Computed values

NaOCN (Cm) / a fit to the RPA's screening (on r²SCAN's bands) / inverse range of the screening 1.36 Å⁻¹
Ti3FeLi2O8 (#160) / r²SCAN+DMFT at 600 K / magnetic ions' share of the states at the poorer edge of the gap by DMFT, taken as 0 if there is no gap or a wide band sets it 0.00 %
NbNi15Sb4 (P4/mmm), (111) surface / DFT (r2SCAN) / work function 4.52 eV
nickel(II) sulfate (112) (#63) / r²SCAN+U / ionization energy 7.90 eV